We ran ωB97M-V/SMD//B3LYP-D4 on the aqueous cleavage of the Hf-N bond of HfF3-NH2 (a cluster model of the oxidised surface of a nitride of Hf) by H2O2 (keeping its O-O bond) (3 further explicit waters, etchant at 1 mol/L, a path on which the metal first binds the new group) (remark: this method missed its lab check; includes the metal's uptake of water; the metal may hold too few waters) and found that its electronic energy of the product complex relative to the separated reactants is -237.6 kJ/mol.